Simulation summary

formula  symmetry  system  method  result
Sc2In2AlN5  R3m  neutral Al-on-Sc antisite (site 2 of 2), 40-atom cell  HSE06+D3(BJ)-ATM  calculated widest gap near the Fermi level 2.720 eV; calculated gap between filled and empty levels 2.720 eV
Co1 Ge1 Ru1 Zn1  F4̄3m  -  MACE-MPA-0 (machine-learned potential)  longitudinal speed of sound in a polycrystal 5.402 km/s; transverse speed of sound in a polycrystal 2.632 km/s; elastic Debye temperature 374.7 K